First-principles data

We ran RPBE on r²SCAN geometries on vacancy-mediated migration of Ti in gold dialuminide in No. 225 (replacing aluminum, with an aluminum-site vacancy as its partner) (remark: the same calculation in r2SCAN missed its lab check) and found that its activation energy of diffusion at a fixed vacancy concentration is 0.88 eV.